DFT results

Compound & Symmetry & Case & Theory & Remark & Result \\
\hline
single In adatom on a free-standing pristine 1H-WSe$_{2}$ monolayer & - & relaxed adsorption geometry & r2SCAN+rVV10 & the spin state depends on the k-mesh & site-projected moment of In (Hirshfeld scheme) 0.02 μ_B; net spin moment 1 μ_B \\
amorphous Si3N4 with 4.3 NH2 and 4.3 NH per nm² & - & reaction [C5H7O2]* + HfCl4 → Cl* + [C5H7O2]HfCl3 at a full inhibitor layer of acetylacetone (enol) (bound by Hacac + NH2* → C5H7O2* + NH3; 3.4 per nm²), less one molecule per cell,, 1.16 nm² cell, gas at 10 Pa & transition-state theory on optB88-vdW//r2SCAN+rVV10 & not checked against measurements; an unconfirmed saddle; its edge-sharing tetrahedra may be unusually reactive; one patch of a glass that a learned potential made; the slab has a lower form; with estimated vibrations & log10 of the surface reaction rate constant relative to the adsorbed state, k in s⁻¹, T = 250 °C -6.0 \\
rhombohedral indium gallium zinc oxide & R3m, No. 160 & Sb-on-Ga substitution, ordered structure, charge state +2, phonon-carrier scattering neglected, defect concentration 1×10²⁰ cm⁻³, directionally averaged & r2SCAN + T-matrix and Boltzmann transport & this method missed its lab check on dopants that give free carriers; the defect's scattering is probably a little low; the real, disordered material conducts heat much less well & lattice thermal conductivity κ$_{L}$ at 200 K 36.0 W/(m·K); lattice thermal conductivity κ$_{L}$ at 400 K 15.7 W/(m·K); lattice thermal conductivity κ$_{L}$ at 600 K 10.2 W/(m·K) \\
•N=Si2 center near the interface of Si$_{3}$N$_{4}$ on Si(001) & - & 1.6 Å into the amorphous Si3N4 from interface 1, total charge 0, reaction: N• + H2 → N-H + H & HSE06 + transition-state theory with a kT/h prefactor & one path at one site in one model; the dangling bond's spin starts on another atom; the bonds that change differ from those named; not checked against measurements & log10 of the ZPE-corrected forward rate constant in s⁻¹ at 125 °C -2.1; log10 of the ZPE-corrected forward rate constant in s⁻¹ at 400 °C 4.3; log10 of the ZPE-corrected reverse rate constant in s⁻¹ at 125 °C 2.7; log10 of the ZPE-corrected reverse rate constant in s⁻¹ at 400 °C 7.1 \\
substitutional Ti at the Al site of the Σ5 (310)[001] symmetric tilt grain boundary in CsCl-type NiAl & - & segregation site: most open Al, boundary area per solute atom = 0.78 nm² & r2SCAN & not checked against measurements & impurity segregation energy with respect to a substitutional lattice site in bulk NiAl (negative if bound) -0.08 eV \\
bare Mo(110) & - & reaction [C5H13O2Si]* + Hf(NMe2)4 → NMe2* + [C5H13O2Si]Hf(NMe2)3* (Hf(NMe2)4 = tetrakis(dimethylamido)hafnium) at a full inhibitor layer of trimethoxy(propyl)silane (bound by Si(nPr)(OMe)3 → SiC5H13O2* + CH2O* + ½ H2; 2.0 per nm²), 1.54 nm² cell & rev-vdW-DF2//r2SCAN+rVV10 & not checked against measurements; an unconfirmed saddle & saddle-point energy relative to the isolated reactants 1.88 eV; E$_{TS}$ − E$_{IS}$, with the adsorbed state as initial state (IS) 2.53 eV \\
gas-phase reaction PCl2(NEt2) → PCl2 + NEt2 & - & - & r2SCAN-D4//PBE0-D3(BJ) & not checked against measurements & bond dissociation enthalpy at 298 K 270.1 kJ mol⁻¹ \\
Br-covered RuAl(110) (1.0 Br/nm² on the terrace) & - & etch step *Al + *Br → AlBr(g) (the Al is an adatom, and takes Br from the terrace), 1.00 nm² supercell & transition-state theory on rev-vdW-DF2//r2SCAN+rVV10 & not checked against measurements; its electronic state is in doubt; r2SCAN+rVV10's magnetism here may be an artefact; the products lie above the transition state & base-10 logarithm of the rate constant over the barrier, in s⁻¹, at 25 °C 3.9; base-10 logarithm of the rate constant over the barrier, in s⁻¹, at 250 °C 7.7; base-10 logarithm of the rate constant over the barrier, in s⁻¹, at 600 °C 9.6 \\